First-principles data

zinc blende AlN co-doped with 12.5% Mg and 12.5% Si on the cation sites, cell and ions relaxed to zero stress, single Al36Mg6Si6N48 SQS cell
functional: r2SCAN+rVV10
ECN(N): 3.8
mean bond length around N: 1.877 Å

antipolar Hf0.5Zr0.5O2 (orthorhombic, Pbca, No. 61) with site occupancies of 3.12% Ta (cation) and 1.56% N (anion), cell and ions relaxed to zero stress, single Zr16Hf15TaO63N SQS cell
functional: r2SCAN+rVV10
ECN(N): 3.8
mean bond length around N: 2.111 Å
ECN(O): 3.4
mean bond length around O: 2.138 Å

zinc blende AlN with Mg on 8.33% of the cation sites and Si on 8.33% of the cation sites, stress-free, one quasi-random Al40Mg4Si4N48 cell
functional: r2SCAN+rVV10
ECN(N): 3.9
mean bond length around N: 1.882 Å

N-substituted m-phase Hf0.5Zr0.5O2 (P21/c) with an anion-site N fraction of 3.12% and a compensating O-vacancy fraction of 1.56%, cell and ions relaxed to zero stress, single Hf16Zr16O61N2 SQS cell
functional: r2SCAN+rVV10
ECN(N): 3.8
mean bond length around N: 2.132 Å

wurtzite-structure AlN containing 25 at.% calcium and 25 at.% silicon relative to total cations, cell and ions relaxed to zero stress, single Al24Ca12Si12N48 SQS cell
functional: r2SCAN+rVV10
ECN(N): 2.9
mean bond length around N: 1.847 Å

wurtzite AlN with Be on 16.7% of the cation sites and Hf on 16.7% of the cation sites, stress-free, one quasi-random Al32Be8Hf8N48 cell
functional: r2SCAN+rVV10
ECN(N): 3.9
mean bond length around N: 1.901 Å

rock salt Al0.75Sc0.25N with La on 8.33% of the cation sites, stress-free, one quasi-random Al32Sc12La4N48 cell
functional: r2SCAN+rVV10
ECN(N): 4.7
mean bond length around N: 2.059 Å

wurtzite-structure AlN containing 16.7 at.% zinc and 16.7 at.% titanium relative to total cations, cell and ions relaxed to zero stress, single Al32Zn8Ti8N48 SQS cell
functional: r2SCAN+rVV10
ECN(N): 3.9
mean bond length around N: 1.911 Å

wz-Al0.75Sc0.25N with a cation-site B concentration of 8.33%, film orientation (0001), +3% biaxial strain, Al32Sc12B4N48 simulation cell, one quasi-random structure
functional: r2SCAN+rVV10
ECN(N): 3.2
mean bond length around N: 1.852 Å

Al0.67Sc0.33N, layered hexagonal, buckling suppressed by constraint, B dopant on 8.33% of cation sites, epitaxial constraint: wurtzite-phase (0001), biaxial strain -3%, single quasirandom configuration, Al28Sc16B4N48
functional: r2SCAN+rVV10
ECN(N): 2.8
mean bond length around N: 1.775 Å

Zr-doped rocksalt Al0.75Sc0.25N with Zr on 6.25% of cation sites and charge-compensating cation vacancies on 2.08%, cell and ions relaxed to zero stress, single Al32Sc12Zr3N48 SQS cell
functional: r2SCAN+rVV10
ECN(N): 5.6
mean bond length around N: 2.091 Å

calcium and zirconium co-doped GaN, hexagonal BN-like polymorph with planarity enforced, 25% and 25% of cation sites respectively, cell and ions relaxed to zero stress, single Ga24Ca12Zr12N48 SQS cell
functional: r2SCAN+rVV10
ECN(N): 3.7
mean bond length around N: 2.074 Å

wurtzite AlN with Zn on 8.33% of the cation sites and Ti on 8.33% of the cation sites, (0001) film at -2% biaxial strain, one quasi-random Al40Zn4Ti4N48 cell
functional: r2SCAN+rVV10
ECN(N): 3.9
mean bond length around N: 1.882 Å

Al0.75Sc0.25N, layered hexagonal, buckling suppressed by constraint, B dopant on 8.33% of cation sites, cell and ions relaxed to zero stress, single Al32Sc12B4N48 SQS cell
functional: r2SCAN+rVV10
ECN(N): 3.6
mean bond length around N: 1.879 Å

wz-Al0.83Sc0.17N with a cation-site Ga concentration of 50%, cell and ions relaxed to zero stress, single Ga24Al16Sc8N48 SQS cell
functional: r2SCAN+rVV10
ECN(N): 3.9
mean bond length around N: 1.944 Å

calcium and tantalum co-doped GaN, hexagonal BN-like polymorph with planarity enforced, 16.7% and 8.33% of cation sites respectively, cell and ions relaxed to zero stress, single Ga36Ca8Ta4N48 SQS cell
functional: r2SCAN+rVV10
ECN(N): 3.7
mean bond length around N: 2.009 Å